Computed values

Within r2SCAN ΔSCF on r2SCAN+rVV10 geometries, a C atom (bonded to 3 H and Al; one of 2 alike) of intact adsorbed AlMe2Cl on fluorinated monoclinic HfO$_{2}$($\bar{1}$11) surface (18.3 F/nm²) (areal coverage of 0.76 per square nanometer) (remark: its lab check passed, but had no case like this; the surface is metastable, as it has a lower form; a bond of the surface opens) is found to have a C 1s binding energy (referenced to the vacuum level of the adsorbate-free surface, calibrated to one measured line) of 288.84 eV.